{"compound": "Sb2CO", "space_group": "#187", "system": "at a pressure of 15 GPa", "method": "PBEsol", "V/N [Å³ per atom]": 13.7}